Simulation summary

When Bi₄Se₃ (space group R3̄m) is calculated with MACE-MPA-0+D3(BJ) (machine-learned potential), the lowest optical phonon at the zone centre (negative if imaginary) is 15.28 cm⁻¹.
When BeZn₃Te₂S₂ (space group C2) is calculated with r²SCAN, the mean electron mass is 0.18 m_e.
Experimentally, TaO2F (Pm-3m) has an optical gap of 4.1 eV (powder, diffuse reflectance). When tantalum dioxyfluoride (space group Imma) is calculated with HISS, the calculated band gap is 5.0 eV.
When RbNa₂Sc₃Te₆ (space group Cm) is calculated with r²SCAN, the energy of formation is -1.4 eV/atom.
When Cu2ZnIn2Se3S2 (space group Cm) is calculated with r²SCAN+D3(BJ)-ATM, the energy of formation is -0.7 eV/atom.
We ran GGA-PBEsol on KMgCuS₂ (space group P2/c) (remark: without LO-TO splitting) and found that its top optical phonon is 420 cm-1.
When Ga5As2Sb3 (space group R-3m) is calculated with GGA-PBEsol (remark: without LO-TO splitting), the top optical phonon is 154 cm-1.
When NaGeAs (space group P6₃mc) (in the NaGeP lattice) is calculated with r²SCAN+D3(BJ), the calculated band gap is 0.8 eV.
We ran GW (G0W0 from PBE) on LaAuSO2 (space group P21) (-3.6% biaxial strain in the (001) plane) and found that its calculated band gap is 2.5 eV.
When Mg₅CdZn₂O₈ (space group P4/mmm) (2.5 GPa) is calculated with MACE-MPA-0 (machine-learned potential), the volume is 10 Å³/atom.
When Ru₃ZnGe₂ (space group P4/mmm) is calculated with GGA-PBEsol, the volume is 13 Å³/atom.
We ran GGA-PBEsol on GeSn5C2 (space group P3m1) and found that its density is 6.480 g/cm³, its mean distance to the nearest neighbour is 2.311 Å, its lattice constant a is 3.442 Å, its lattice constant c is 17.24 Å and its mean distance from the Sn site to its first shell of neighbours is 2.713 Å.